Computed values

formula  space group  case  method  result
tetragonal Pb4Pt4PdNi3  I4mm, No. 107  ε_biax = +1.5% in the (100) plane  PBEsol  density of states within about 0.4 eV of the Fermi level 0.765 states/eV per atom; energy relative to the unstrained cell 1.759 meV/atom; mean in-plane stress, positive in tension 0.946 GPa
SrLaZn2Si2  Pmma  -  PBEsol  density of states within about 0.4 eV of the Fermi level 0.506 states/eV per atom; energy relative to the P-3m1 order 23.11 meV/atom